DFT results

At the r²SCAN+D3(BJ) level, a Nb atom occupying a Mo lattice site (next to 6 S) in ordered MoS1.5Te0.5 (P3m1) (site fraction 1/8) shows a ΔE_sub of -1.14 eV.
At the PBE+D3 level, a Ge atom occupying a Bi lattice site (next to 1 Se and 5 Te) in BiSbSeTe2 (P1) (site fraction 1/6) (remark: doubtful: it includes the strain energy of another functional's geometry) shows a ΔE_sub of 0.52 eV.
According to PBEsol, a Hg atom occupying an Ir lattice site in A15 IrTi3 (site fraction 1/8) (remark: doubtful: it includes the strain energy of another functional's geometry) has a ΔE_sub of 1.44 eV.
According to r²SCAN, a Pb atom occupying an In lattice site in CuAu-ordered InCuSe2 (site fraction 1/8) has a ΔE_sub of 1.20 eV.
According to PBE, a Si atom occupying a Sb lattice site in ordered AlP0.5As0.25Sb0.25 (R3m) (site fraction 1/4) has a ΔE_sub of 0.37 eV.
At the PBEsol level, Mn substituting for Co in B20 CoSi (P213) (1 in 16) shows a ΔE_sub of 0.66 eV.
At the PBE level, a Mg atom occupying a Si lattice site (next to 1 Ge and 3 Si) in ordered Ge0.25Si0.75 (P3m1) (site fraction 1/27) (remark: doubtful: it includes the strain energy of another functional's geometry) shows a ΔE_sub of 1.73 eV.
At the PBE+D3(BJ) level, an As atom occupying a P lattice site (site 3 of 6) in AlIn5P6 (Pm) (site fraction 1/12) (remark: doubtful: it includes the strain energy of another functional's geometry) shows a ΔE_sub of 0.11 eV.
At the r²SCAN level, a Sn atom occupying an Al lattice site (site 1 of 2) in Al2InScO6 (R3) (site fraction 1/8) (remark: doubtful: it includes the strain energy of another functional's geometry) shows a ΔE_sub of 6.42 eV.
According to LDA, a Sb atom occupying a Si lattice site in ordered Ge1.5Si1.5N4 (P-6) (site fraction 1/6) (remark: doubtful: it includes the strain energy of another functional's geometry) has a ΔE_sub of 6.23 eV.
According to r²SCAN, a Te atom occupying a Se lattice site in kieserite-type MgH2SeO5 (C2/c) (site fraction 1/4) (remark: doubtful: it includes the strain energy of another functional's geometry) has a ΔE_sub of -0.18 eV.
At the revPBE level, a Bi atom occupying a Sn lattice site in SnZrSe4 (P-3m1) (site fraction 1/4) (remark: doubtful: it includes the strain energy of another functional's geometry) shows a ΔE_sub of 0.81 eV.
At the SevenNet-0 (machine-learned potential) level, an Ir atom occupying a Co lattice site (site 2 of 2) in NiCo4Si10 (P-1) (site fraction 1/8) shows a ΔE_sub of 0.18 eV.
According to PET-OMat-S (machine-learned potential), a Ta atom occupying a Zr lattice site in ZrHf2BC2 (P3m1) (site fraction 1/4) has a ΔE_sub of -0.13 eV.
According to PET-OMat-S (machine-learned potential), a Sb atom occupying a Hg lattice site (site 1 of 4) in ordered Mg0.2Hg0.8S (Cm) (site fraction 1/12) has a ΔE_sub of 0.65 eV.
According to PBEsol, an Ag atom occupying a Cu lattice site (site 2 of 2) in Al8CdCu3 (Cmmm) (site fraction 1/6) has a ΔE_sub of 0.41 eV.
According to PET-MAD-S 1.6 (machine-learned potential), Ta substituting for W in WReO6 (P4/mmm) (1 in 4) has a ΔE_sub of -1.67 eV.
According to r²SCAN, a Zn atom occupying a B lattice site (next to 4 As) in InB2PAs2 (P3m1) (site fraction 1/8) has a ΔE_sub of -0.43 eV.
At the r²SCAN+D3(BJ) level, As substituting for Se (next to 3 W) in MoWSe4 (P-6m2) (1 in 16) shows a ΔE_sub of 1.59 eV.
According to MACE-MPA-0 (machine-learned potential), a Mo atom occupying a Ti lattice site in ordered Hf0.25Zr0.25Ti0.5N (P-1) (site fraction 1/8) has a ΔE_sub of 2.63 eV.
At the PBE level, a Te atom occupying a Sb lattice site in Ir2SbAsS2 (P21) (site fraction 1/4) (remark: doubtful: it includes the strain energy of another functional's geometry) shows a ΔE_sub of 1.00 eV.
According to LDA, a Ga atom occupying a Mg lattice site in ordered Mg0.5Hg0.5S (R3m) (site fraction 1/7) has a ΔE_sub of 2.28 eV.
According to PET-MAD-S 1.6 (machine-learned potential), a Pb atom occupying a Bi lattice site (next to 6 Se) in ordered BiSbSe1.5Te1.5 (Cm) (site fraction 1/6) (remark: doubtful: it includes the strain energy of another functional's geometry) has a ΔE_sub of -0.28 eV.
At the PBEsol level, a N atom occupying a C lattice site in AlNb2C MAX phase (P63/mmc) (site fraction 1/8) shows a ΔE_sub of -1.08 eV.
At the PET-MAD-S 1.6 (machine-learned potential) level, a Se atom occupying a P lattice site (4-fold site) in InBP2 (R3m) (site fraction 1/14) shows a ΔE_sub of -0.07 eV.
According to PBEsol, Zn substituting for Ga in KGaF4 (I-4m2) (1 in 5) has a ΔE_sub of 3.76 eV.
At the PBE+D3(BJ) level, a Bi atom occupying a Pt lattice site (next to 6 Se) in PtSSe (P3m1) (site fraction 1/8) shows a ΔE_sub of 1.23 eV.
At the PBE level, Ag substituting for Zn (site 1 of 2) in MgZnO2 (P3m1) (1 in 8) (remark: doubtful: it includes the strain energy of another functional's geometry) shows a ΔE_sub of 4.01 eV.
According to PW91, a Bi atom occupying a Ge lattice site (site 1 of 2) in ordered Sn0.25Ge0.75Se2 (P-4) (site fraction 1/6) (remark: doubtful: it includes the strain energy of another functional's geometry) has a ΔE_sub of 1.00 eV.
At the PBE level, a Ta atom occupying a Nb lattice site (site 2 of 2) in ordered Na0.5Li0.5NbO3 (R3) (site fraction 1/8) (remark: doubtful) shows a ΔE_sub of -0.54 eV.
According to r²SCAN+rVV10, Br substituting for S (next to 3 Mo) in TaMoS4 (P-6m2) (1 in 16) (remark: doubtful: it includes the strain energy of another functional's geometry) has a ΔE_sub of 0.88 eV.
According to PET-OMAD-S (machine-learned potential), a Si atom occupying an Al lattice site in AlInCdO4 (R3m) (site fraction 1/4) has a ΔE_sub of 1.00 eV.